Computed values

Calculations on an In atom (bonded to 5 O at 2.07 to 2.27 Å) in a-InGaZnO₄ (melt-quench model no. 6, without defects) with r2SCAN with semicore states (remark: such values missed their lab check, which had only other elements; a learned potential made the glass) yield a ¹¹⁵In NQCC (C_Q) of -239 MHz.